Simulation summary

Q: What does transition-state theory on r²SCAN+rVV10 give for tetrakis(ethylmethylamido)hafnium adsorbed on a full inhibitor layer of butanal (bound by butanal → C4H7O* + ½ H2; 4.0 per nm²), less one molecule per cell, on bare W(110) (1.48 nm² cell) (remark: not checked against measurements; with estimated vibrations)?
A: The Arrhenius activation energy of molecular desorption (250 °C) is 1.00 eV, the log10 of the prefactor of molecular desorption in s⁻¹ (250 °C) is 20.4, the log10 of the rate constant of molecular desorption in s⁻¹ (150 °C) is 8.5, the log10 of the rate constant of molecular desorption in s⁻¹ (250 °C) is 10.8 and the log10 of the rate constant of molecular desorption in s⁻¹ (350 °C) is 12.3.

Q: What does rev-vdW-DF2 give for H₂O(ads) on clean Al(111) (non-dissociative adsorption, θ = 0.91 nm⁻²)?
A: The shortest bond from adsorbate O to surface Al is 2.12 Å.

Q: What does transition-state theory on rev-vdW-DF2//r²SCAN+rVV10 give for RuO4 adsorbed on a full inhibitor layer of octylphosphonic acid (bound by OctPO3H2 + OH* → PC8H18O3* + H2O; 4.1 per nm²) on amorphous SiO₂ with 4.1 OH/nm² (supercell area of 1.45 nm²) (remark: not checked against measurements; one patch of a glass that a learned potential made; the slab has a lower form; with estimated vibrations)?
A: The Arrhenius activation energy of molecular desorption (250 °C) is 0.39 eV, the log10 of the rate constant of molecular desorption in s⁻¹ (150 °C) is 10.7, the log10 of the rate constant of molecular desorption in s⁻¹ (250 °C) is 11.6 and the log10 of the rate constant of molecular desorption in s⁻¹ (350 °C) is 12.2.

Task: estimate the DFT (r2SCAN) result for Liᵢ in rock-salt magnesium oxide (in the lowest-energy configuration along its migration path) (remark: not checked against measurements).
Answer: relaxation volume (charge +1, Fermi level at the valence band top) 8.8 Å³ and relaxation volume (charge +1, Fermi level at the conduction band bottom) 18.6 Å³

Task: estimate the DD-RSH-CAM result for B_Ga in beta-gallium(III) oxide (No. 12) (at the 4i position with 4 O nearest neighbours at 1.85 Å on average) (remark: the host's gap may be too wide).
Answer: transition level above valence band (+1/0) 2.25 eV and transition level below conduction band (+1/0) 3.50 eV

Task: estimate the rev-vdW-DF2 result for cyclo[CCH(O)CHCHCHCH2] adsorbed on Rh(211).
Answer: net Bader charge on the adsorbate -0.71 e, work function change on adsorption (one adsorbate per 1.07 nm²) -0.68 eV and highest harmonic wavenumber of the adsorbate 3013 cm-1

Task: estimate the PBEsol at r²SCAN's lattice result for a nearest-neighbor V_O–Hᵢ pair in hafnon (hafnium silicate) (charge -1, C1 symmetry, local vibrational mode: the 2nd highest of 2) (remark: may lie within the host's longitudinal optical band).
Answer: harmonic wavenumber 1117 cm-1

Q: What does PBEsol on r²SCAN+rVV10 geometries give for an MFM capacitor of tetragonal (P4mm) KNbO₃ (001) with its Ru-terminated RuAl(001) top and bottom electrodes shorted (ferroelectric thickness 17 cation layers, KO terminal planes, CsCl-structure RuAl contacts strained to match the film, ideally abrupt interfaces, one domain) (remark: not checked against measurements; the electrode is strained by up to 5.8%; sensitive to the k-mesh; carriers spilled into the film in r2SCAN+rVV10, so barriers and fields reflect a pinned band edge, not the interface)?
A: The out-of-plane electric field in the film (negative if it opposes the polarization) is -1.2 MV/cm.

Q: What does scalar-relativistic r²SCAN give for the Hg + Tl system (two neutral atoms in free space) (lowest-lying electronic state obtained)?
A: The energy of the next electron configuration found above the lowest (2.6 Å apart) is 0.61 eV and the energy of the next electron configuration found above the lowest (2.8 Å apart) is 0.42 eV.

Task: estimate the ωB97M-V without VV10//ωB97X-D3(BJ) result for gaseous PCl2(OEt) (name: dichloro(ethoxy)phosphine).
Answer: dipole moment 2.23 D

Task: estimate the HSE06 on r²SCAN+rVV10 geometries result for a perovskite cell of 8 BaTiO₃ units with 7 of its barium atoms replaced by calcium (single quasi-random supercell, zero stress) (remark: not checked against measurements).
Answer: energy relative to 0.125 perovskite BaTiO3 + 0.875 perovskite CaTiO3 71 meV per formula unit

Task: estimate the rev-vdW-DF2 result for Ir(CH₂CHCH₂)₂(CH₂CCH₂) on the Si-terminated IrSi(011) surface (axes b < a < c) (remark: this method missed its lab check).
Answer: formation energy (against Ir(s), CH4(g) and H2(g)) 7.60 eV